Simulation summary

PET-OMAD-S (machine-learned potential) run on rhombohedral CdAlBiTe [R3m, No. 160] finished: lowest Γ-point phonon frequency excluding acoustic modes (imaginary reported as negative) = 31.04 cm⁻¹, mean κ_lat (T = 300 K) = 5.437 W/(m K), lattice contribution to the thermal conductivity normal to the c axis at 300 K = 5.530 W/(m K), c-axis phonon thermal conductivity κph at T = 300 K = 5.252 W/(m K), direction-averaged lattice contribution to the thermal conductivity at 300 K with every element isotopically pure = 5.498 W/(m K)
DFT-r2SCAN run on MgLa2ZrO6 [R-3] finished: lowest Γ-point phonon frequency excluding acoustic modes (imaginary reported as negative) = -41.37 cm⁻¹
DFT-r2SCAN run on tetragonal Ti₂CuPd₅ [I4/mmm, No. 139], -3.6% equibiaxial strain in (001), other strain components zero finished: average nearest-neighbor distance = 2.670 Å, minimum first-shell distance around Pd = 2.670 Å, maximum distance from Pd to its first-shell neighbors = 2.674 Å
DFT-HSE06 run on rhombohedral Ti₂AgAl₃ [R3̄m, No. 166] finished: computed VBM–CBM gap = 0.00 eV
DFT-r2SCAN run on monoclinic Cu₂HgIn₂Se₃S₂ [Cm, No. 8] finished: ΔHf = -0.52 eV/atom
SevenNet-0 (machine-learned potential) run on monoclinic ordered SnS₀.₄Te₀.₆ [Cm, No. 8], +2% biaxial strain parallel to (001) finished: atomic volume = 30.6 Å^3/atom
DFT (LDA) run on CdI2-type GeI2 [P-3m1], -0.75% biaxial strain in the (0001) plane (remark: without LO-TO splitting) finished: highest-frequency Γ mode without LO–TO splitting = 184 cm⁻¹
MACE-MPA-0 (machine-learned potential) run on monoclinic MgY₄Se₇ [Cm, No. 8] (remark: without LO-TO splitting) finished: highest-frequency Γ mode without LO–TO splitting = 227 cm⁻¹
r²SCAN+D3(BJ) run on monoclinic TaNb₂S₆H₃ [Cm, No. 8] (remark: without LO-TO splitting) finished: highest-frequency Γ mode without LO–TO splitting = 1462 cm⁻¹
DFT-r2SCAN run on tetragonal TiMoN [P4/nmm, No. 129] (remark: without LO-TO splitting) finished: highest-frequency Γ mode without LO–TO splitting = 619 cm⁻¹
SevenNet-l3i5 (machine-learned potential) run on orthorhombic Rh₂Ni₃ [Immm, No. 71], -1.5% biaxial strain parallel to (100) (remark: without LO-TO splitting) finished: highest-frequency Γ mode without LO–TO splitting = 253 cm⁻¹
HLE17 run on monoclinic Cu₂NiSiO₄ [P2/m, No. 10], [001] axis strained by +1.6%, remaining dimensions unchanged finished: maximum local spin moment = 1.549 μ_B